First-principles data

Cu3VTe3Se (R3m, No. 160) / HSE06 / theoretical lowest direct bandgap 1.47 eV
Ca3Pd4P4 (Pmmm) / PBEsol / logarithmically averaged phonon energy ħω_log 18.4 meV / defect-free London length λ_L 72 nm / ξ_0 (clean limit) 2233 nm / λ⟨ω²⟩ 200 meV²
Fe5Co24 (I-43m, No. 217) / r²SCAN / site magnetic moment (max.) 3.14 Bohr magnetons / magnetization 2.11 T / absolute value of the spin polarization at E_F 73 % / energy of the lowest non-ferromagnetic order relative to the ferromagnetic state 41.2 meV per magnetic atom
CuCd2GaTe4 (I-42m, No. 121) / r²SCAN+rVV10 / theoretical lowest direct bandgap 0.80 eV
MnFeB2 (Amm2) / r²SCAN+DMFT at 600 K with a fixed double counting, paramagnetic / band gap of the paramagnetic state from DMFT 0.0 eV / highest DMFT-calculated instantaneous local moment along the quantization axis 2.19 Bohr magnetons / maximum persistent local moment μ_loc (one Cartesian component, paramagnetic DMFT) 1.16 Bohr magnetons
cubic Rb2Se, (110) slab / r²SCAN / surface energy σ 0.22 J m-2
VNiGe (Pnma, No. 62) / r²SCAN / atomic volume 13.2 Å3/atom
Sr2Au3Ga5 (Ibam, No. 72) / r²SCAN / density ρ 8.75 g/cm³ / energy relative to the most stable decomposition products 0 meV atom⁻¹ / E_coh 3.42 eV/atom / density of states at the Fermi level 0.36 per eV per atom
La4AuTe3 (Cmmm, No. 65) / r²SCAN+rVV10 / enthalpy of formation -1.58 eV/atom
KCu2S3 (Cmcm, No. 63), (010) slab / r²SCAN / work function 3.02 eV
modderite (CoAs) / r²SCAN / site magnetic moment (max.) 0.38 Bohr magnetons / magnetization 0.15 T / absolute value of the spin polarization at E_F 47 % / energy of the lowest non-ferromagnetic order relative to the ferromagnetic state 11.1 meV per magnetic atom
full-Heusler Fe2VSi, (331) slab / r²SCAN / work function 4.08 eV
Sb3Te (Cmcm, No. 63) / r²SCAN+rVV10 / density ρ 6.68 g/cm³ / energy relative to the most stable decomposition products 93 meV atom⁻¹ / E_coh 2.68 eV/atom / density of states at the Fermi level 0.48 per eV per atom
B2O3-II / diffusion Monte Carlo on cohesion (with LDA's fixed nodes) / diffusion Monte Carlo cohesive energy 6.71 eV/atom [experiment: B2O3 (phase not stated): cohesive energy 754.43 kcal/mol (single crystal, atomization enthalpy at 298.15 K)]
Th2Cu2Pb (Cmmm, No. 65) / derived from the RPA on the volume (on r²SCAN's orbitals) / RPA partial density of Th 6.63 g/cm³
ThNi5P2 (Immm, No. 71) / r²SCAN / net spin moment 0.00 μB/atom
Mg3GaN (Pm-3m, No. 221), (221) slab / r²SCAN / work function 3.62 eV
Fe13Ge2 (P-1, No. 2), (1-21) slab / r²SCAN / work function 4.69 eV
L12 TaCo3 / r²SCAN / enthalpy of formation -0.08 eV/atom
Be2SnSiP4 (I-4, No. 82) / AMSET (on r²SCAN's bands) / electron mobility μ_n in the solar cell 540.5 cm2/V·s / hole mobility (μ_h) of the cell's absorber 416.4 cm2/V·s
LaMg2H7 (P41212, No. 92), (103) slab / r²SCAN / surface energy σ 0.69 J m-2
ZrRuZn4 (F-43m, No. 216), (311) slab / r²SCAN (remark: may be polar) / surface energy σ 1.91 J m-2
Na3LaO3 (Pm-3m, No. 221) / r²SCAN / atomic volume 16.4 Å3/atom
Ni4Au2Si7 (C2/m, No. 12), (010) slab, non-spin-polarized / r²SCAN / surface energy σ 1.47 J m-2